Within DFT-PBEsol, Ca₂ZnBN₃ (I4/mmm) (remark: doubtful: it includes the strain energy of another functional's geometry) is found to have a ΔE_f of -0.99 eV per atom.
Sn₂SiGe₃ (P3m1) was studied in PET-OMAD-S (machine-learned potential), where its ΔE_f equals 0.08 eV per atom.
Within LDA+SOC, In4Ga4As4BiSb3 (R3m) (remark: doubtful: it includes the strain energy of another functional's geometry) is found to have a ΔE_f of -0.13 eV per atom.
Ga₃As₂Sb (P3m1) was studied in DFT-PBE, where its ΔE_f equals -0.26 eV per atom.
A 2D form of Mo₂Se₃S was studied in rSCAN (remark: doubtful: it includes the strain energy of another functional's geometry), where its ΔE_f equals -0.79 eV per atom.
Within DFT-r2SCAN, In₂GaAs₃ (P3m1) is found to have a ΔE_f of -0.38 eV per atom.
Within DFT-PBEsol, B20 MnSi (P213) is found to have a ΔE_f of -0.57 eV per atom. When it is measured, the formation enthalpy is -60 kJ/mol.
Mg₄Sb₂O (I4/mmm) was studied in DFT-r2SCAN (remark: doubtful: it includes the strain energy of another functional's geometry), where its ΔE_f equals -1.12 eV per atom.